{"compound": "Rb4PuO5", "space_group": "I4", "method": "r2SCAN+U", "O 2p electron count per atom (filled states)": 4.8, "centre of gravity of the occupied O 2p states with respect to the top of the valence band [eV]": -2.05}
{"compound": "pyrite-type MgO2", "method": "r²SCAN", "O 2p electron count per atom (filled states)": 4.7, "centre of gravity of the occupied O 2p states with respect to the top of the valence band [eV]": -3.07}